Simulation summary

DFT-HSE06 run on Ca11Sn(O2)6F12 in P1 finished: computed E_gap with SO coupling = 4.66 eV
r2SCANh run on Zn8ZrSn15O40 in Cm finished: computed E_gap with SO coupling = 2.78 eV, mass per unit volume = 6.07 g cm⁻³, energy relative to competing phases = 89 meV per atom